Simulation summary

| Formula | Symmetry | Functional | Remark | ω_max(Γ) [1/cm] |
|---|---|---|---|---|
| Zn2La3Ge | #123 | SevenNet-l3i5 (machine-learned potential) | without LO-TO splitting | 132 |